Simulation summary

AlN, nearest-neighbor Mg_Al–V_Al pair, μ_tot(q = -2) = 2 μB, μ_tot(q = -3) = 1 μB | HSE (remark: the pair isn't bound at some charges; such values missed their lab check) | spectral width of the emission at T = 0 K (e⁻ capture, initial q = -2) 0.55 eV | FWHM at 0 K of the luminescence from hole capture by a centre of charge -3 0.45 eV
monoclinic HfO2, nearest-neighbor H_i–O_i pair, total magnetic moment 1 μB for q = -2 and 0 μB for q = -3, metastable configuration at q = -2 | DD-r2SCAN (remark: one charge is never the lowest (negative U); the pair isn't bound at some charges; such values missed their lab check) | spectral width of the emission at T = 0 K (e⁻ capture, initial q = -2) 0.74 eV
Si, nearest-neighbor Pt_Si–Se_Si pair, μ_tot(q = +1) = 1 μB, μ_tot(q = 0) = 2 μB | DD-r2SCAN (remark: the spin is unsure; such values missed their lab check) | spectral width of the emission at T = 0 K (e⁻ capture, initial q = +1) 0.11 eV | FWHM at 0 K of the luminescence from hole capture by a centre of charge 0 0.12 eV
4H-SiC in P63mc, C on Si's site next to a vacancy of Si, on the hexagonal site of Si and the quasi-cubic site of Si, net spin 0 μB at charge 0 and 1 μB at charge -1, in a metastable form at charge -1 | HISS (remark: the spin is unsure; may be a broken-symmetry spin state; such values missed their lab check) | spectral width of the emission at T = 0 K (e⁻ capture, initial q = 0) 0.33 eV | FWHM at 0 K of the luminescence from hole capture by a centre of charge -1 0.42 eV
alpha-Al2O3 in R-3c, nearest-neighbor Mg_Al–H_i pair, μ_tot(q = +2) = 2 μB, μ_tot(q = +1) = 1 μB | DD-r2SCAN (remark: it has rearranged away from the named sites; one charge is never the lowest (negative U); such values missed their lab check) | spectral width of the emission at T = 0 K (e⁻ capture, initial q = +2) 0.79 eV
GaN, nearest-neighbor Mg_Ga–V_Ga pair, μ_tot(q = +1) = 1 μB, μ_tot(q = 0) = 0 μB | HSE (remark: such values missed their lab check) | spectral width of the emission at T = 0 K (e⁻ capture, initial q = +1) 0.43 eV | FWHM at 0 K of the luminescence from hole capture by a centre of charge 0 0.32 eV
HfZrO4 in Pc, N_i defect, μ_tot(q = -1) = 0 μB, μ_tot(q = -2) = 1 μB | DD-r2SCAN (remark: one charge is never the lowest (negative U); the host also self-traps holes; such values missed their lab check) | FWHM at 0 K of the luminescence from hole capture by a centre of charge -2 0.71 eV